Calculations on sodium chromium neptunium oxide (NaCrNpO₆) (C2/c) with DFT (r2SCAN) yield a total magnetic moment per atom of 0.22 μ_B/atom.